DFT results

PtAuSn8 (C222), +2.4% biaxial strain in the (010) plane, other dimensions held | DFT (PBE) (remark: doubtful) | density of states N(E) averaged over approximately EF ± 0.2 eV 0.457 states/eV per atom
Au5Ba (#191) | revPBE | density of states N(E) averaged over approximately EF ± 0.2 eV 0.445 states/eV per atom
PtZn4SeTe4 (#99) | DFT (PBE) (remark: doubtful) | density of states N(E) averaged over approximately EF ± 0.2 eV 0.363 states/eV per atom
Cu2Co (#225) | DFT (PBEsol) | density of states N(E) averaged over approximately EF ± 0.2 eV 1.707 states/eV per atom | spin polarization near EF -78.21 % | largest local spin magnetic moment μ_spin 1.529 Bohr magnetons
ReNbB (#69) | DFT (PBE) | density of states N(E) averaged over approximately EF ± 0.2 eV 0.675 states/eV per atom
Co3PtSi4 (R3), at 4 GPa | r2SCAN meta-GGA | density of states N(E) averaged over approximately EF ± 0.2 eV 0.406 states/eV per atom
Co3Mg2O5 (#44) | DFT (PBEsol) | density of states N(E) averaged over approximately EF ± 0.2 eV 0.639 states/eV per atom | spin polarization near EF -93.44 % | largest local spin magnetic moment μ_spin 2.503 Bohr magnetons
Al2In2Sr (#44) | PBE+D3 | density of states N(E) averaged over approximately EF ± 0.2 eV 0.246 states/eV per atom
Bi (#129) | revPBE | density of states N(E) averaged over approximately EF ± 0.2 eV 0.604 states/eV per atom | average Fermi velocity 12.91 10⁵ m/s
CuPt (#156) | DFT (PBE) | density of states N(E) averaged over approximately EF ± 0.2 eV 0.541 states/eV per atom
PbSn2Si (#25), uniaxial [010] strain of +0.75% | DFT (PBEsol) (remark: doubtful) | density of states N(E) averaged over approximately EF ± 0.2 eV 0.112 states/eV per atom
Bi2Se (I41/amd) | DFT (PBEsol) | density of states N(E) averaged over approximately EF ± 0.2 eV 0.235 states/eV per atom